Computed values

compound, symmetry, case, theory, remark, result
SiH3SiH2 adsorbed on Mo(110) precovered with 5.3 I per nm², -, 1.12 nm² cell, r2SCAN+rVV10//rev-vdW-DF2, "the same calculation in rev-vdW-DF2 missed its lab check on clean surfaces; the layer rearranges into a higher form than its reference, and a lower one may exist; an adsorbate has partly split; an adsorbed state may be short-lived", formation energy with SiH4(g) and H2(g) as reference states -1.92 eV; change in adsorption energy relative to the clean surface (positive = weaker binding) 0.55 eV
hydroxylated hexagonal La2O3(0001) with a surface OH concentration of 10.0 × 10¹⁴ cm⁻², -, "surface O atom (bonded to H and 2 La, and to Al of the adsorbate; 0.2 Å above the adsorbate-free surface's top heavy atom) beside the adsorbed product of the step O-AlMeCl* + H2O → O-AlCl(OH)* + CH4 (earlier: AlMe2Cl monomer binds at O-H and loses Me as CH4), adsorbate coverage of 0.83 per nm²", HSE06 ΔSCF on r2SCAN+rVV10 geometries, "its lab check passed, but had no case like this; one of several forms of this termination; the surface is metastable, as it has a lower form; the substrate's O line converged slowly; the product may have lower forms; a little less sure, as it converged slowly", oxygen 1s core-electron binding energy shift (ΔCEBE) from the same level in the substrate 3.70 eV
(101)-oriented α-cristobalite SiO2 with a single-silanol surface concentration of 4.9 × 10¹⁴ cm⁻², -, "C atom (in C6H13O3V; bonded to O and 2 C) of the adsorbed product of the step O-VO(OiPr)2* + H → O-VO(OiPr)(OCMe2)* + H2 (earlier: VO(OiPr)3 binds at O-H and loses OiPr as iPrOH), adsorbate coverage of 0.61 per nm²", HSE06 ΔSCF on r2SCAN+rVV10 geometries, "its lab check passed, but had no case like this; the product may have lower forms; less sure, as electrons probably drifted into a level that the hole pulls down", BE(C 1s) relative to E_vac of the surface prior to adsorption (single-line experimental calibration) 293.13 eV
clean AlAs(110), -, "reaction Be (adatom) + Al (top layer) → Be (top layer) + Al (adatom) (incorporation of an adatom), 1.36 nm² cell", HSE06-D3(BJ)//r2SCAN+rVV10, "its k-points omit Γ, so the gap may be too wide", "calculated gap of the thin slab with its surface states (with Be as an adatom) 1.74 eV; highest occupied level of the slab (with Be as an adatom, relative to vacuum) -5.44 eV; lowest unoccupied level of the slab (with Be as an adatom, relative to vacuum) -3.70 eV; calculated gap of the thin slab with its surface states (with Be in the top layer, and the Al atom that it displaced as an adatom nearby) 1.91 eV; highest occupied level of the slab (with Be in the top layer, and the Al atom that it displaced as an adatom nearby, relative to vacuum) -5.51 eV; lowest unoccupied level of the slab (with Be in the top layer, and the Al atom that it displaced as an adatom nearby, relative to vacuum) -3.60 eV"
"diamond(111), with one H on each top C atom", -, "etch step (*C)3CH + H2O(g) + H2O(g) → (*C)3C(OH) + H2(g) + H2O(g) (H2O replacing H, with a second H2O as the proton's relay), 0.88 nm² cell", r2SCAN+rVV10, "its k-points omit Γ, so the gap may be too wide", "highest occupied level of the slab relative to the vacuum level before reaction -3.98 eV; vacuum-aligned LUMO level of the starting slab -0.58 eV; highest occupied eigenvalue of the reacted slab, referenced to the vacuum level, with no gas-phase products present -4.11 eV; position of the slab's lowest empty electronic level after the step and loss of any gaseous product (vacuum level set to zero) -0.69 eV"
N2O on the (111) face of fluorinated bixbyite Y2O3 with 3.1 bridging F/nm², -, 0.52 intact molecules per nm², r2SCAN+rVV10, -, Bader net charge on the adsorbed molecule or its fragments -0.01 e; ΔE_vac on adsorption -0.06 eV
InP, -, "native P interstitial, spin-polarized, total moment 0 μB at charge state +3 and 1 μB at charge state +2", HISS, one charge is never the lowest (negative U), mass-weighted displacement ΔQ between charge states +3 and +2 5.60 amu^½ Å; maximum atomic displacement between charge states +3 and +2 0.62 Å
HfO2/nitrided SiO2/Si(001), -, O atom (bonded to 2 Si at 1.64 to 1.66 Å with an angle of 139°; 2.0 Å from the defect's centre; 0.1 Å into the Si from the Si/SiO2 interface at the channel's lower face) at a Si dangling bond (backed by two Si and one O) with added F (charge 0; 0.2 Å into the amorphous SiO2 from the Si/SiO2 interface at the channel's lower face) in a stack, r2SCAN ΔSCF on HSE06 geometries, atoms' shifts narrowly missed their lab check; one small model of the interface; includes this model's interface dipole, O 1s XPS chemical shift from the mean line inside the amorphous SiO2 on the top face of the channel in the defect-free stack -0.71 eV
"calcium and zirconium co-doped AlN, hexagonal BN-like polymorph with planarity enforced, 16.7% and 16.7% of cation sites respectively", -, "in-plane lattice fixed to that of wurtzite (0001) at +2% biaxial strain, one Al32Ca8Zr8N48 special quasirandom structure", r2SCAN+rVV10, -, effective coordination number (ECN) of Al 3.7; mean bond length of aluminum atoms 1.903 Å; effective coordination number (ECN) of Ca 4.6; mean bond length of calcium atoms 2.235 Å; effective coordination number (ECN) of Zr 4.4; mean bond length of zirconium atoms 2.083 Å
amorphous indium gallium zinc oxide (In:Ga:Zn = 4:2:3 in atomic ratio) with interstitial fluorine, -, "site where it relaxes to a fluoride ion in the -1 charge state, d(F–Zn) = 2.05 Å, d(F–In) = 2.19, 2.31 Å, E_F = E_C, μ_F = ½E(F2)", r2SCAN, a learned potential made the glass; not checked against measurements; one site in one model; includes a lasting rearrangement of the glass, energy of formation for charge state -1 -3.87 eV
glassy GeSe, -, "reaction Ge-Ge + CH3OH → Ge-OCH3 + H-Ge of one molecule with one Ge-Ge bond, one scissile bond of 2.55 Å chosen for a low-energy transition state, 1 Se and 3 Ge around the attacked Ge, 3 Se and 1 Ge around the leaving Ge at 110°, 110° and 127° to the scissile bond", r2SCAN+rVV10, a learned potential made the glass, "calculated zone-center band gap of the bare supercell before adding the molecule 0.90 eV; calculated E_g (supercell, Γ, pre-reaction complex) 0.79 eV; calculated E_g(Γ) of the product cell 0.99 eV"
GaP, -, "Si–O defect pair (Si_Ga–O_P), charge -1, spin 1/2, about C1 symmetry, nucleus: Ga with 3 P at 2.42 to 2.57 Å and 1 Ga at 2.81 Å, 2.81 Å from the atom with the most spin", HSE06, this charge is never the stable one; the isotropic part lacks core polarization, principal value of A(⁶⁹Ga) closest to zero 2145 MHz; ⁶⁹Ga principal hyperfine coupling constant (second largest in magnitude) 2164 MHz; ⁶⁹Ga A-tensor eigenvalue of largest magnitude 2211 MHz
CHCCHCC on Al/Co-terminated CoAl(110) in the presence of preadsorbed AlCl (5.5 × 10¹⁴ cm⁻²), -, surface cell area 0.91 nm², r2SCAN+rVV10//rev-vdW-DF2, the same calculation in rev-vdW-DF2 missed its lab check on clean surfaces; the energy of spin polarization is rev-vdW-DF2's; an adsorbed state may be short-lived; the slab's lower magnetic state isn't used, formation energy with CH4(g) and H2(g) as reference states 8.21 eV; change in adsorption energy relative to the clean surface (positive = weaker binding) 1.77 eV
beta-Si3N4, P63/m, "Si–Al defect pair (Si_N–Al_Si), 3-fold Si-coordinated N site, mean distance 1.73 Å, total magnetic moment 1 μB for q = +3 and 0 μB for q = +2, metastable configuration for q = +3", r2SCAN, it has rearranged away from the named sites; one charge is never the lowest (negative U); one charge would lose its carrier to a band; such energies were too low in their lab check, "E_em for electron capture at q = +3 (vertical, if radiative) 4.58 eV; optical ionization energy (vertical) for hole detrapping from charge +3 0.41 eV"
amorphous In-Ga-Zn oxide (In:Ga:Zn = 3:1:1), -, "In atom (with a share of the trapped electrons; neighbours O at 2.13, 2.19, 2.19 and 2.22 Å; nearest metal In at 3.01 Å; 1.68 Å from the defect) at an O vacancy (charge 0; the missing O was bonded to 3 In; nearest metals In at 1.7 Å, In at 1.9 Å, In at 2.0 Å, In at 3.6 Å and Zn at 3.7 Å)", LAK on r2SCAN geometries, "such values missed their lab check, which had only other elements; a learned potential made the glass", C_Q(¹¹⁵In) -162 MHz; η (EFG) 0.18
Ru2Al3, I4/mmm, "free-standing 1.09 nm thick (110) film, 5 atomic layers, 300 K, current along [1-10]", PBEsol + non-self-consistent spin-orbit coupling on rescaled r2SCAN geometries, not checked against measurements, Sharvin conductance per unit width 6.69 G₀/nm; ballistic Landauer conductance per cross-sectional area G/A 0.477 ×10¹⁵ S/m²; ballistic conductance per unit area normalised by its bulk value 0.934; conductivity relative to bulk at the same constant relaxation time 0.613
Co at the Mo(110)/Ru(0001) coincidence interface, -, "substitutional solute on the most compressed Mo site, one solute atom per 1.05 nm² of interface, 15:16 surface-cell coincidence, in-plane rotation of 24.7°, in-plane strains of 3% and 0.9% in Ru", r2SCAN, "not checked against measurements; an idealized interface, with no sites tried inside the Ru", energy change on moving the solute from a substitutional site in bulk Mo to the segregation site -0.18 eV
shorted metal-ferroelectric-metal structure of Pca2_1 Hf0.5Zr0.5O2(001) with O-terminated IrO2(100) as top and bottom electrodes, -, "8 cation planes thick, ordered alloy, rutile IrO2 strained to fit the film, abrupt single-domain model, polarization counted from cubic fluorite, with 1 O added for each outermost cation at its top interface, polarized away from the top interface, planes counted from the interface that the polarization points away from", r2SCAN+rVV10, not checked against measurements; the film became distorted at an interface, out-of-plane polar cation–anion displacement δ_z in cation plane 1 -0.12 Å; out-of-plane polar cation–anion displacement δ_z in cation plane 2 0.15 Å; out-of-plane polar cation–anion displacement δ_z in cation plane 3 0.17 Å; out-of-plane polar cation–anion displacement δ_z in cation plane 4 0.17 Å; out-of-plane polar cation–anion displacement δ_z in cation plane 5 0.17 Å; out-of-plane polar cation–anion displacement δ_z in cation plane 6 0.17 Å
bare monoclinic HfO2(-111), -, "Cl atom (bonded to Al, and to Hf of the surface; one of 2 alike) of intact adsorbed AlCl3, coverage 0.76 per nm²", HSE06 ΔSCF on r2SCAN+rVV10 geometries, "its lab check passed, but had no case like this", BE(Cl 2p3/2) relative to E_vac of the surface prior to adsorption (single-line experimental calibration) 204.55 eV
adsorbate-free Rh(111), -, "reaction Ta(NMe2)5 → Ta(NMe2)4* + NMe2* (dissociative adsorption), 0.99 nm² surface cell", RPBE//r2SCAN+rVV10, not checked against measurements; its electronic state is in doubt; r2SCAN+rVV10's magnetism here may be an artefact, "binding energy before reaction (negative if bound) 2.43 eV; energy of reaction, from isolated reactants to product 2.43 eV; reaction energy relative to the separated reactants, product at the best site found 1.58 eV"
Ir(CH2CHCHCH2)Cp adsorbed on Ir(211) precovered with 7.7 O per nm², -, surface cell area 1.82 nm², rev-vdW-DF2, -, "nearest-neighbor distance from adsorbate Ir to surface Ir 2.65 Å; d(C_ads–Ir_surf), shortest 2.13 Å; largest Ir-C bond length inside the adsorbate 2.27 Å; r_max(C–C), adsorbate-internal bonds 1.47 Å"
aqueous cleavage of the Si-O bond of Si(CH3)2-O in the ring Si(CH3)2O(SiH2O) (a cluster model of a low-k organosilicate) by water (helped by H3PO4), -, "extra explicit waters: 3, etchant: 1 M, mechanism: associative", ωB97M-V/SMD//B3LYP-D4, this method missed its lab check; a structure keeps a stray imaginary mode, ΔG_PC relative to isolated reactants (T = 25 °C) -77.0 kJ/mol
"polar o-phase Hf0.5Zr0.5O2 (Pca2_1) doped with Sr on 3.12% of cation sites, with 1.56% of the O sites vacant for charge compensation and a further 3.12% vacant uncompensated", -, "stress-free, Zr16Hf15SrO61 SQS supercell, one configuration", PBEsol, not checked against measurements, lattice parameter a 5.229 Å; b-axis lattice constant 5.044 Å; c lattice parameter 5.077 Å
W(110) surface with a 1/2 ML (2×1) oxygen overlayer in threefold sites, -, "N atom (in C6H18N3Ti; bonded to 2 C and Ti, and to W of the surface) of the adsorbed product of the step Ti(NMe2)4 → Ti(NMe2)3* + NMe2*, adsorbate coverage of 0.88 per nm²", r2SCAN on r2SCAN+rVV10 geometries, the product may have lower forms, "Bader charge on N in the ground state -1.24 e; Bader charge of N with the core hole (hole charge included) -1.20 e; ΔN_Bader of the adsorbate (core-hole state minus ground state, overestimates charge transfer) 0.55"
clean (0001) surface of ruthenium, -, "C atom (bonded to H and 2 C, and to Ru of the surface; C-C 1.43 to 1.46 Å, C-surface Ru 2.22 Å) of intact adsorbed Ru(acac)3, adsorbate coverage of 0.63 per nm²", r2SCAN ΔSCF on r2SCAN+rVV10 geometries, "its lab check passed, but had no case like this; partly dissociated, with a bond stretched by over 18%", "C 1s core-level binding energy (CLBE, Fermi-level reference, aligned to one measured peak) 284.01 eV"
isolated Ag adatom on Al(100), -, -, r2SCAN+rVV10, this method missed its lab check on metal adatoms, "adatom adsorption energy E_ads (gas-phase atom as zero, negative if bound) -2.911 eV"
"thermal ALD of Ni on Ni(111) from Ni(dmap)2, then NH3", -, "doses: 10 Pa for 2 s then 100 Pa for 10 s, with 5 s purges, dmap: 1-dimethylamino-2-propoxide", a mean-field microkinetic model on optB88-vdW//rev-vdW-DF2 (worse than guessing on published processes), "this model missed its lab check; the model has no sink for the precursor's carbon, so any that stays limits growth; saturation is unsure, as dense layers rebuild the surface", "minimum temperature of the ALD window, scanned from 50 to 400 °C 300 °C"
"In-Ga-Zn oxide (amorphous, 10:1:1 metal atomic ratio)", -, "O atom (bonded to 3 In at 2.07 to 2.19 Å), pristine, quenched model 5", HSE06 on r2SCAN geometries, such values missed their lab check; a learned potential made the glass, ¹⁷O C_Q 5.45 MHz
rutile (TiO2), -, "vanadium dopant on a Ti site, spin-polarized, total moment 1 μB at charge state 0 and 2 μB at charge state -1", r2SCAN, "depends on the cell's size; from an extrapolated curve; such barriers missed their lab check, and real ones can be far lower", "classical electron capture barrier at charge 0 from the configuration coordinate diagram 0.03 eV; activation barrier for capture of an electron at charge 0, Marcus model 0.03 eV"
beta-Ga2O3, C2/m, "C on O's site next to Si on Ga's site, charge 0, spin 1/2, on the Ga site with 4 O at a mean 1.84 Å and the O site with 3 Ga at a mean 1.87 Å, about C1 symmetry, nucleus: Ga with 3 O at 1.86 to 1.91 Å and 1 C at 1.89 Å, 1.89 Å from the atom with the most spin", r2SCAN on HSE06 geometries, the isotropic part lacks core polarization; in a test radical the isotropic part was over 25% off the all-electron value, ⁶⁹Ga isotropic hyperfine coupling -188 MHz; anisotropic part (A∥ − a_iso)/2 of the ⁶⁹Ga hyperfine interaction 5.93 MHz
silicon monovacancy near the interface of Al2O3 with the (001) face of silicon, -, "0.4 Å into the Si from interface 2, the lower (001) face of Si against Al2O3, at a site bonded to 2 O + 2 Si", HSE06, one site in one model; this method missed its lab check, "29Si isotropic hyperfine interaction at the main spin-bearing atom, charge state -1 -239.6 MHz"
H* on Si-terminated Mo3Si(110) with Cl preadsorbed at a coverage of 4.4 nm⁻², -, surface cell area 1.35 nm², optB88-vdW//rev-vdW-DF2, the same calculation in rev-vdW-DF2 missed its lab check on clean surfaces, formation energy E_f with respect to gaseous H2 -0.21 eV; change in adsorption energy relative to the clean surface (positive = weaker binding) -0.18 eV